Calculated properties

Y4Pt3Cu (space group Pm) was studied in r²SCAN, where its elastic shear modulus equals 32.5 GPa, its Young's modulus of elasticity equals 87.9 GPa, its lateral contraction ratio ν equals 0.35, its density equals 9.48 g cm⁻³, its bulk modulus B equals 98.3 GPa and its universal elastic anisotropy (A_U) equals 0.30.
Within r2SCAN+U, CsAgFeF6 (space group No. 62) is found to have a density of 4.64 g cm⁻³.
Sc3IrGa2 (space group No. 123) was studied in r²SCAN, where its ε″ (interband, 0.5 eV) equals 20, its ε″ (interband, 0.75 eV) equals 24, its ε″ (interband, 1 eV) equals 24, its ε″ (interband, 1.25 eV) equals 30, its ε″ (interband, 1.5 eV) equals 37 and its ε″ (interband, 2 eV) equals 24.
SrCaCdP2 (space group No. 36) was studied in r2SCAN+rVV10, where its average Bader volume of Sr equals 20.3 Å3, its average Bader volume of Ca equals 13.7 Å3, its average Bader volume of Cd equals 21.1 Å3 and its average Bader volume of P equals 34.1 Å3.
Within r²SCAN, PdPt4Zn2 (space group No. 166) is found to have a (ρλ)_max (worst transport axis) of 30.1 ×10⁻¹⁶ Ω m².
Within r2SCAN+rVV10, RbRe3Cl10 (space group No. 12) is found to have an energy above the convex hull of 17 meV atom⁻¹, an E_coh per atom of 3.84 eV atom⁻¹, a density of 4.71 g cm⁻³ and a formation energy with SOC of -1.119 eV atom⁻¹.
Within r²SCAN, La2Rh3ZnAs4 (space group No. 115) is found to have an ε″ (interband, 0.5 eV) of 41, an ε″ (interband, 0.75 eV) of 27, an ε″ (interband, 1 eV) of 24, an ε″ (interband, 1.25 eV) of 20, an ε″ (interband, 1.5 eV) of 16 and an ε″ (interband, 2 eV) of 12.
Within r²SCAN, V2Ni9As (space group No. 123) is found to have an atomic volume of 11.0 Å³ per atom.